Simulation summary

PF$_{3}$* on CO-precovered Ir(111), 5.6 CO nm⁻² (supercell area of 1.61 nm²) was studied in rev-vdW-DF2, where its nearest surface Ir distance from adsorbate P equals 2.16 Å and its intra-adsorbate F–P bond length equals 1.57 Å.
Ba$_{3}$Hf$_{2}$O$_{7}$ in the Ruddlesden-Popper structure (stress-free, space group I4/mmm, the ideal Ruddlesden-Popper cell's axes a ≤ b, single domain at 0 K and fixed strain) was studied in DFT (PBEsol), where its ε$_{a}$(0) equals 41.0, its static dielectric constant along b equals 41.0 and its static ε$_{r}$ along c equals 23.2.
Within r2SCAN meta-GGA, an In atom (bonded to 6 O; 2.02 Å from the defect) at an O vacancy (charge +2; the missing O was bonded to 1 In and 3 Zn; nearest metals In at 2.0 Å, Zn at 2.0 Å, Zn at 2.3 Å, Zn at 3.1 Å and Zn at 3.2 Å) in amorphous InGaZnO4 of low density (4.75 g/cm³) (remark: not checked against measurements; a learned potential made the glass; without the cell's charged background, about 0.2 eV higher per unit of positive charge; with the core hole its sign may differ) is found to have an initial-state In 1s binding energy relative to the average for indium in the defect-free film of 0.38 eV and an initial-state In 1s core-level binding energy shift relative to the same atom in the defect-free structure of 0.09 eV.
Within RPBE//rev-vdW-DF2, the reaction CNH* → NH* + C* on Si-terminated tetragonal WSi2(112) (remark: not checked against measurements; the surface itself rearranges) is found to have a reaction energy with each species adsorbed separately of -0.29 eV.
Mo(110) under a methylated silica monolayer that faces it with 2 metal-bound oxygens and 2 hydroxyl groups per Si8O12 cell (model low-k film) was studied in RPBE+D4 (remark: not checked against measurements; an idealized interface; its dispersion energy is unsure), where its energy gained as the hydroxylated monolayer bonds to the metal and releases H2 (positive if favorable) equals 0.801 J/m².
Within rev-vdW-DF2, the band of the bend of OH bonded to Si (mixed with the Si-O stretch of OH bonded to Si; motion of the slab's own bonds; the 4th highest in wavenumber of 4 such; one mode per cell) at the reacting site after the step O-H* + O-MoCl4* → (O)2MoCl3* + HCl (earlier: MoCl5 binds at O-H and loses Cl as HCl) on amorphous SiO$_{2}$ surface model (OH coverage = 4.1 nm⁻²) (1.5 nm² surface cell) (remark: such values missed their lab check in r2SCAN+rVV10; one small patch, and a learned potential made the glass; the product may have lower forms) is found to have a harmonic frequency of 869 cm⁻¹.
polar orthorhombic HfO$_{2}$ (space group 29) with a cation-site Si fraction of 6.25% ((001) thin film under 0% biaxial strain, one quasirandom Hf$_{30}$Si$_{2}$O$_{64}$ supercell) was studied in r2SCAN meta-GGA (remark: not checked against measurements), where its unit-cell edge length a equals 5.298 Å, its cell parameter b equals 4.997 Å and its lattice parameter c equals 5.033 Å.
Cl substituting for Mo at the coincidence interface of tetragonal MoSi2(110) with Si-terminated 3C-SiC(111) (1 solute per 0.71 nm², 4:9 surface unit cell match, twist angle 0.1°, SiC strain -2% and -2.3%) was studied in r2SCAN meta-GGA (remark: not checked against measurements; an idealized interface, with no sites tried inside the SiC; includes a transfer of charge that parted faces wouldn't have), where its E$_{seg}$^surf for solute left on SiC after separation (reference: substitutional site in bulk MoSi$_{2}$, negative if bound) equals -8.22 eV.
the vapor-phase ligand metathesis of HfI$_{4}$ with BH$_{3}$ giving HfHI$_{3}$ and BH$_{2}$I was studied in collision-limit rate theory on ωB97M-V//ωB97X-D3(BJ) (remark: not checked against measurements; no saddle was found, and the real rate may be far lower), where its log₁₀ of the upper-bound fraction of reactive collisions at 100 °C (infinite-pressure limit) equals -14.1, its log₁₀ of the upper-bound fraction of reactive collisions at 200 °C (infinite-pressure limit) equals -10.7, its log₁₀ of the upper-bound fraction of reactive collisions at 300 °C (infinite-pressure limit) equals -8.5 and its log₁₀ of the upper-bound fraction of reactive collisions at 400 °C (infinite-pressure limit) equals -6.9.
Within HSE06 on r²SCAN geometries, an O atom (bonded to 3 Ga; 1.79 Å from the defect) at an O vacancy holding two H (charge +2; as one H on metal and a hydroxyl; the missing O was bonded to 1 In and 2 Ga; nearest metals Ga at 1.8 Å, In at 2.1 Å, Ga at 2.2 Å, In at 3.3 Å and Ga at 3.6 Å) in amorphous In-Ga oxide (In:Ga = 1:2) (remark: such values missed their lab check; a learned potential made the glass; the structure isn't a minimum in HSE06) is found to have a nuclear quadrupole coupling constant C_Q of ¹⁷O of -4.47 MHz.
Within r2SCAN meta-GGA, tantalum at a substitutional site (Ta$_{Al}$) in fcc Al (remark: the same calculation in PBEsol missed its lab check) is found to have a relaxation volume ΔV$_{rel}$ of 1.6 Å³, a slope of the defect formation energy versus biaxial strain in the (111) plane (tensile positive) of -11 meV/% and a dE_f/dε (uniaxial stress ∥ [100], tensile ε > 0) of -3 meV/%.
the Ag–H bond in gas-phase AgH was studied in ωB97M-V//ωB97X-D3(BJ) (remark: not checked against measurements), where its energy required to break the bond at T = 0 K equals 2.37 eV.
the reaction SiF$_{2}$BrI(g) + e⁻ → SiFBrI⁺(g) + F⁻(g) + e⁻ was studied in r²SCAN-D4//ωB97X-D3(BJ) (remark: not checked against measurements), where its reaction threshold energy from thermochemistry at 0 K equals 10.91 eV.
Within r2SCAN meta-GGA, HfNi2Si2 [I4/mmm] (remark: not checked against measurements) is found to have a Hf s contribution to the projected density of states at the Fermi level of 1 %, a Hf-p fraction of the projected DOS at the Fermi energy of 1 %, a Hf d-state weight in the summed PDOS at E$_{F}$ of 29 %, a Si s contribution to the projected density of states at the Fermi level of 2 %, a Si-p fraction of the projected DOS at the Fermi energy of 16 % and a Si d-state weight in the summed PDOS at E$_{F}$ of 1 %.
Within r²SCAN on HSE06 geometries, copper at the titanium position (Cu$_{Ti}$) in rutile (TiO$_{2}$) (charge -1, spin 1, about D2h symmetry, nucleus: Ti with 6 O at 1.92 to 2.04 Å, 3.52 Å from the atom with the most spin, mean of 4 alike) (remark: hardly checked against measurements for such a metal; in a test radical the isotropic part was over 25% off the all-electron value) is found to have an isotropic part of the ⁴⁷Ti hyperfine tensor of -0.67 MHz and a dipolar hyperfine constant T for ⁴⁷Ti (A∥ = a$_{iso}$ + 2T) of -0.22 MHz.
Within HSE06 hybrid DFT, ruthenium at the hafnium position (Ru$_{Hf}$) in monoclinic HfO$_{2}$ (most stable geometry for each charge state) (remark: the supercell may bias an open shell's anisotropy; not checked against measurements) is found to have a dE_f/dε for biaxial strain in the (001) plane, tension positive, q = 0 of 106 meV/% and a formation energy change per unit tensile strain under [100] uniaxial stress, defect charge 0 of 14 meV/%.